At the DFT-PBEsol level, tetragonal Ti4AlSi3 [I4/mmm] shows an average DOS within approximately ±0.4 eV of the Fermi level of 0.629 states/eV per atom.
At the DFT (LDA) level, ScInN2 [P2/m] shows a calculated E_gap of 1.45 eV.
According to PBE+D3(BJ), monoclinic W2SSe3 [C2/m] has a calculated Eg^dir of 1.277 eV.
According to DFT-PBE, the (100) facet of orthorhombic Ga3Al2As5 [Imm2] (film 4.1 angstroms in thickness) has an E_surf of 0.50 J m⁻².